Computed values

1. methylated amorphous SiO2 (a model of SiOCH), with 2.8 Si-CH3 and 1.4 OH per nm², reaction O-[C3H9Si]* + Ru(acac)2(CO)2 → O-Ru(acac)(CO)2* + [C3H9Si]acac (Ru(acac)2(CO)2 = bis(acetylacetonato)dicarbonylruthenium) at a full inhibitor layer of (dimethylamino)trimethylsilane (bound by SiMe3(NMe2) + H* → SiC3H9* + C2H7N; 0.7 per nm²), 1.45 nm² cell: HSE06-D3(BJ)//r2SCAN+rVV10 (remark: not checked against measurements; one patch of a glass that a learned potential made; the slab may have a lower form) transition-state energy (relative to the separated reactants) 2.58 eV, activation barrier (from the adsorbed state) 3.66 eV, reaction energy (from the separated reactants to the adsorbed products) 1.93 eV, reaction energy (from the separated reactants to the separated products) 1.71 eV
2. a-Si3N4 slab terminated by NH2 (4.3 nm⁻²) and NH (4.3 nm⁻²), reaction N-H* + BCl3 → N-BCl2* + HCl, supercell area of 1.16 nm²: ωB97M-V//r2SCAN+rVV10 with a CCSD(T) cluster correction (remark: r2SCAN+rVV10 missed its lab check on barriers; its edge-sharing tetrahedra may be unusually reactive; one patch of a glass that a learned potential made; the slab has a lower form) transition-state energy (relative to the separated reactants) -1.22 eV